Calculated properties

compound	case	functional	remark	share of the conduction band edge on Mg [%]	spin splitting of the conduction band edge (minority minus majority) [eV]
bulk SiGe (F-43m) in which 3.12% of the silicon sites are occupied by magnesium (impurity density 7.3×10²⁰ cm⁻³)	long-range-ordered alloy, regularly spaced neutral dopants, constrained to the pristine r2SCAN cell, no SO coupling	r2SCAN meta-GGA	not checked against measurements	0.3	0.001